DFT results

compound, space group, system, theory, result
Hf1 Li2 Mg1 O4, "P2/c, no. 13", -, DFT (r2SCAN), modulus of rigidity 78 GPa; modulus of elasticity in tension 191 GPa
cinnabar HgTe, P3121, (10-12) surface, r2SCAN+rVV10, surface formation energy 0.32 J m-2
F6 H8 Ni12 O14 Zn1, "C2/m, no. 12", -, r2SCAN+U, formation enthalpy -1.46 eV per atom
Ga2 K4 O7, "C2, no. 5", -, DFT (r2SCAN), mean atomic volume 16.5 Å³ per atom
Ag1 K1 Li2 O7 P2, "P2₁, no. 4", -, r2SCAN+rVV10, formation enthalpy -2.26 eV per atom
In1 S6 Ta3, "P6̄2m, no. 189", -, DFT (r2SCAN), magnetic moment 0.00 μB/atom
Al12 Ir13 Si16, "Pm3̄m, no. 221", -, DFT (r2SCAN), mean atomic volume 15.0 Å³ per atom
Bi3 Mn2 S8 Sb1, "Cm, no. 8", -, r2SCAN+rVV10, magnetic moment 0.00 μB/atom